First-principles data

According to r2SCAN ΔSCF, Ir on Zr's site in monoclinic ZrO2 [P21/c] (charge -1, atom: Zr with 7 O at 2.05 to 2.31 Å, 3.7 Å from the defect) (remark: such values missed their lab check, which had only other elements) has a Zr 3d core-level shift relative to the perfect crystal of -0.46 eV, an initial-state term of ΔE_B(Zr 3d) (defective minus perfect crystal) of -0.37 eV and a core-hole screening component of the zirconium 3d XPS chemical shift vs. the defect-free crystal of -0.09 eV.

At the HSE06 ΔSCF on r2SCAN geometries level, N on O's site next to a vacancy of O in HfZrO4 [Pc] (polar orthorhombic phase, Hf and Zr in alternate (001) planes, charge +1, on the O site with 2 Hf at 2.04 to 2.13 Å and 1 Zr at 2.17 Å and the O site with 2 Hf at 2.13 to 2.25 Å and 2 Zr at 2.13 to 2.26 Å, atom: Zr with 5 O at 2.06 to 2.17 Å and 1 N at 2.13 Å, 2.1 Å from the defect) (remark: such values missed their lab check, which had only other elements) shows a Zr 3d core-level shift relative to the perfect crystal of -0.28 eV.

At the HSE06 ΔSCF level, a Zr atom (bonded to 7 O at 1.97 to 2.54 Å; 2.2 Å from the defect's centre; 1.3 Å into the orthorhombic Hf0.5Zr0.5O2 from the interface) at an O vacancy (charge +2; 0.4 Å into the orthorhombic Hf0.5Zr0.5O2 from the interface) in a stack of orthorhombic Hf0.5Zr0.5O2(100) on amorphous SiO2 (remark: atoms' shifts narrowly missed their lab check; one small model of the interface; the alloy is an ordered stand-in; atoms move off their sites) shows a ΔE_B(Zr 3d) relative to the same atom in the defect-free system of 0.73 eV.